At the PBEsol level, a neutral Se-on-Pd antisite in PdSe2 (#205) (24-atom cell, Pd-rich) shows an E_form of 2.52 eV.
According to PBEsol, a neutral Cl vacancy in matlockite-type BaFCl (P4/nmm) (24-atom cell, from the pure elements) has an E_form of 4.54 eV.
At the PET-MAD-S 1.6 (machine-learned potential) level, a neutral Hf vacancy defect (site 1 of 2) in Hf3Ti2N5 (#166) (40-atom cell, from the pure elements) shows an E_form of 2.01 eV.
According to LDA, a neutral Si-on-Ge antisite (site 2 of 2) in Ge3Si (C2/m) (under +0.8% of biaxial strain in the (100) plane ({111} on the underlying cubic axes), 32-atom cell, Si-rich) (remark: doubtful: it includes the strain energy of another functional's geometry) has an E_form of 0.13 eV.